1. Ba2YInSe5 [Cmc21], +1% biaxial strain in the (001) plane: PBE hole mass (harmonic mean over directions) 0.575 m_e
2. Cd1 N2 Rb1 Sc1 [P-4m2]: r2SCAN hole mass (harmonic mean over directions) 1.638 m_e
3. Ruddlesden-Popper Ba$_{3}$Zr$_{2}$S$_{7}$ [I4/mmm], (001) in-plane biaxial strain of -2.4%: PBE (remark: doubtful) hole mass (harmonic mean over directions) 0.761 m_e
4. Ga3Al3AsP5 [P1], at 2 GPa: GLLB-SC hole mass (harmonic mean over directions) 0.303 m_e
5. Al1 Ga5 N6 [R3], (0001) in-plane biaxial strain of -2.4%: r²SCAN+rVV10 hole mass (harmonic mean over directions) 0.549 m_e, energy relative to the unstrained cell 19.74 meV/atom, mean in-plane stress, positive in tension -12.00 GPa
6. O4 Si1 Ti1 [P2$_{1}$]: PBEsol (remark: doubtful: it relaxed to a cell whose proportions differ from the given one's by over 8%) hole mass (harmonic mean over directions) 1.786 m_e
7. Hf1 O6 Sr2 Zr1 [Amm2]: PBE (remark: doubtful) hole mass (harmonic mean over directions) 1.295 m_e
8. Bi1 Ga1 In2 O6 [R3]: PBE hole mass (harmonic mean over directions) 2.149 m_e, shear modulus (Hill average) 50.41 GPa, Young's modulus (Hill average) 134.1 GPa, elastic constant C11 234.0 GPa, elastic constant C12 127.4 GPa
9. M'-type YTaO$_{4}$, under biaxial strain of +2.4% in the (001) plane, other dimensions fixed: PBEsol hole mass (harmonic mean over directions) 2.250 m_e, energy relative to the unstrained cell 13.12 meV/atom, mean in-plane stress, positive in tension 7.058 GPa
10. demicheleite-(Br) (BiSBr) [Pnma]: r²SCAN+D3(BJ) hole mass (harmonic mean over directions) 1.139 m_e
11. Al3 Ga1 N4 [P-43m], (001) in-plane biaxial strain of -1.6%: PBEsol hole mass (harmonic mean over directions) 0.919 m_e, energy relative to the unstrained cell 4.886 meV/atom, mean in-plane stress, positive in tension -4.618 GPa
12. Ge2 N8 Si3 Sn1 [C2]: r2SCAN (remark: doubtful) hole mass (harmonic mean over directions) 1.362 m_e
13. Ca8 Cd1 Mg1 Se10 [P3m1]: r2SCAN hole mass (harmonic mean over directions) 0.421 m_e
14. Ga1 In3 S2 Te2 [P3m1], under biaxial strain of +1.5% in the (0001) plane, other dimensions fixed: r²SCAN+D3(BJ) hole mass (harmonic mean over directions) 0.328 m_e, energy relative to the unstrained cell 3.627 meV/atom, mean in-plane stress, positive in tension 1.322 GPa
15. Al3 B5 N8 [Amm2], P = 2 GPa: r²SCAN+rVV10 (remark: doubtful) hole mass (harmonic mean over directions) 1.086 m_e
16. Ca2 O6 Si1 Ti1 [Fm-3m], (001) in-plane biaxial strain of +4.5%: r²SCAN+D3(BJ) (remark: doubtful) hole mass (harmonic mean over directions) 1.140 m_e